Simulation summary

r2SCAN+rVV10 run on Tl3UGe2Se6 [No. 12] finished: field gradient Vzz (Ge) = -1.12 ×10²¹ V/m², field gradient's asymmetry (Ge) = 0.28, quadrupole coupling size (Ge) = 5.31 MHz, highest NQR line (Ge) = 0.879 MHz
r2SCAN+U+rVV10 run on cesium bismuth vanadium iodide CsBiVI6 [No. 149] finished: field gradient Vzz (I) = -30.5 ×10²¹ V/m², field gradient's asymmetry (I) = 0.86, quadrupole coupling size (I) = 507 MHz, highest NQR line (I) = 137 MHz